First-principles data

amorphous Ga2O3; DD-PBE0 on r²SCAN+rVV10 cells (remark: a learned potential made the glass); computed E_g (tail states included) 4.93 eV
amorphous-phase ZrSiO4; PBEsol on r²SCAN+rVV10 cells (remark: a learned potential made the glass); computed E_g (tail states included) 3.81 eV